First-principles data

gas-phase reaction Sn(CH₃)₃I + HI → Sn(CH₃)₂I₂ + CH₄ / ωB97X-D3(BJ) / change in entropy from reactants to products at 298 K and 1 bar -10.6 J/(mol K) / zero-point vibrational energy contribution to the heat of reaction 10.7 kJ mol⁻¹
gas-phase addition reaction of MoO₂Br₂ with H₂S giving MoO(OH)(SH)Br₂ / ωB97X-D3(BJ) / change in entropy from reactants to products at 298 K and 1 bar -149.5 J/(mol K) / zero-point vibrational energy contribution to the heat of reaction 14.7 kJ mol⁻¹
gas-phase reaction MoCl₃F₃ + HCl → MoCl₄F₂ + HF / ωB97X-D3(BJ) / change in entropy from reactants to products at 298 K and 1 bar -13.7 J/(mol K) / zero-point vibrational energy contribution to the heat of reaction 3.6 kJ mol⁻¹
the gas-phase abstraction Rh(EtCp)(cod) + CH3 → Rh(cyclo[C(CHCH3)CHCHCHCH])(cod) + CH4, cod: 1,5-cyclooctadiene / ωB97X-D3(BJ) / change in entropy from reactants to products at 298 K and 1 bar 3.8 J/(mol K) / zero-point vibrational energy contribution to the heat of reaction 1.5 kJ mol⁻¹
gas-phase ligand exchange MoHCp(CO)3 + AlCl3 → MoCpCl(CO)3 + AlHCl2 / ωB97X-D3(BJ) / change in entropy from reactants to products at 298 K and 1 bar 5.2 J/(mol K) / zero-point vibrational energy contribution to the heat of reaction -2.1 kJ mol⁻¹
reaction in which gaseous PtCl₂(CO)₂ and Al(N(CH₃)₂)3 swap ligands to produce gaseous Pt(N(CH₃)₂)Cl(CO)₂ and Al(N(CH₃)₂)2Cl / ωB97X-D3(BJ) / change in entropy from reactants to products at 298 K and 1 bar 14.0 J/(mol K) / zero-point vibrational energy contribution to the heat of reaction 0.1 kJ mol⁻¹
the gas-phase protolysis Ni(CH2CHCH2)2 + HBr → Ni(CH2CHCH2)Br + CH3CHCH2 / ωB97X-D3(BJ) / change in entropy from reactants to products at 298 K and 1 bar 59.5 J/(mol K) / zero-point vibrational energy contribution to the heat of reaction 10.2 kJ mol⁻¹
gas-phase ligand exchange Ir(EtCp)(CO)2 + AlH3 → IrH(CO)2 + AlH2(EtCp) / ωB97X-D3(BJ) / change in entropy from reactants to products at 298 K and 1 bar 45.6 J/(mol K) / zero-point vibrational energy contribution to the heat of reaction 4.1 kJ mol⁻¹
formation of Al(CH₂)(CH₃)Cl and HBr from Al(CH₃)₂Cl and a free Br atom via gas-phase abstraction / ωB97X-D3(BJ) / change in entropy from reactants to products at 298 K and 1 bar 22.9 J/(mol K) / zero-point vibrational energy contribution to the heat of reaction -16.4 kJ mol⁻¹
gas-phase oxidative addition of SiH₂Cl₂ to IrCl(CO)₃ to form IrH(SiHCl₂)Cl(CO)₃ / ωB97X-D3(BJ) / change in entropy from reactants to products at 298 K and 1 bar -173.9 J/(mol K) / zero-point vibrational energy contribution to the heat of reaction 4.4 kJ mol⁻¹
gas-phase reaction Mo(OH)₃Cl₂ + H₂O → Mo(OH)₄Cl + HCl / ωB97X-D3(BJ) / change in entropy from reactants to products at 298 K and 1 bar -8.3 J/(mol K) / zero-point vibrational energy contribution to the heat of reaction -5.2 kJ mol⁻¹
the gas-phase ligand exchange Co(tmeda)Cl2 + SiH(CH3)3 → CoH(tmeda)Cl + SiCl(CH3)3, tmeda: tetramethylethylenediamine / ωB97X-D3(BJ) / change in entropy from reactants to products at 298 K and 1 bar 9.8 J/(mol K) / zero-point vibrational energy contribution to the heat of reaction -5.9 kJ mol⁻¹
gas-phase reaction Sc(Me-amd)3 → Sc(CH3NC(CH3)NCH2)(Me-amd)2 + H, Me-amd: N,N'-dimethylacetamidinate / PBE0-D3(BJ) (remark: not checked against measurements) / reaction entropy change, ΔSr, at 298 K and 1 bar 117 J/(mol K)
the gas-phase reaction MnCp2 + NH3 → MnCp(NH2) + CpH / PBE0-D3(BJ) (remark: not checked against measurements; a ground state's spin is unsure) / ΔS(298 K, 1 bar) for the reaction 36 J/(mol K)
AlH(CH₃)₂(g) + CH₃CH(CH₃)OH(g) → AlH(CH₃CH(CH₃)O)(CH₃)(g) + CH₄(g) / ωB97X-D3(BJ) / change in entropy from reactants to products at 298 K and 1 bar -41.6 J/(mol K) / zero-point vibrational energy contribution to the heat of reaction 1.0 kJ mol⁻¹
gas-phase reaction between SnCl₄ and GeH₃ yielding SnCl₃ and GeH₃Cl by abstraction / ωB97X-D3(BJ) / change in entropy from reactants to products at 298 K and 1 bar 18.4 J/(mol K) / zero-point vibrational energy contribution to the heat of reaction 7.4 kJ mol⁻¹
gas-phase oxidative addition Mo(CH2CHCH2)Cp(CO) + HCl → MoH(CH2CHCH2)CpCl(CO) / ωB97X-D3(BJ) (remark: a species has a lower, rearranged form; the path may end in a higher isomer of the product) / change in entropy from reactants to products at 298 K and 1 bar -150.6 J/(mol K) / zero-point vibrational energy contribution to the heat of reaction 13.4 kJ mol⁻¹
gas-phase abstraction Ti(CH3)2Cp2 + OH → Ti(CH2)(CH3)Cp2 + H2O / ωB97X-D3(BJ) / change in entropy from reactants to products at 298 K and 1 bar 13.2 J/(mol K) / zero-point vibrational energy contribution to the heat of reaction -0.5 kJ mol⁻¹
gas-phase reaction Li(C5Me5) → Li + C5Me5 / PBE0-D3(BJ) (remark: not checked against measurements) / ΔS(298 K, 1 bar) for the reaction 137 J/(mol K)
the gas-phase ligand exchange MoH(O)2Cl + SiH4 → MoH2(O)2 + SiH3Cl / ωB97X-D3(BJ) / change in entropy from reactants to products at 298 K and 1 bar 6.3 J/(mol K) / zero-point vibrational energy contribution to the heat of reaction 1.1 kJ mol⁻¹
gas-phase reaction Ir(OH)₃F₃ + H₂O → Ir(OH)₄F₂ + HF / ωB97X-D3(BJ) / change in entropy from reactants to products at 298 K and 1 bar 2.0 J/(mol K) / zero-point vibrational energy contribution to the heat of reaction -1.4 kJ mol⁻¹
gas-phase reaction MoO₂Cl₂ + CH₃CH₂OH → MoO₂(CH₃CH₂O)Cl + HCl / ωB97X-D3(BJ) / change in entropy from reactants to products at 298 K and 1 bar -16.2 J/(mol K) / zero-point vibrational energy contribution to the heat of reaction -10.4 kJ mol⁻¹
gas-phase conversion of Rh(acac) to RhH(GeH₃)(acac) by oxidative addition of GeH₄, acac: acetylacetonate / ωB97X-D3(BJ) (remark: a ground state's spin is unsure; a species has a lower, rearranged form; the bond is only partly broken in the product) / change in entropy from reactants to products at 298 K and 1 bar -151.7 J/(mol K) / zero-point vibrational energy contribution to the heat of reaction 8.5 kJ mol⁻¹
the gas-phase abstraction Ti(CH3CH(CH3)O)4 + OH → Ti(CH3CH(CH2)O)(CH3CH(CH3)O)3 + H2O / ωB97X-D3(BJ) / change in entropy from reactants to products at 298 K and 1 bar 13.9 J/(mol K) / zero-point vibrational energy contribution to the heat of reaction -5.4 kJ mol⁻¹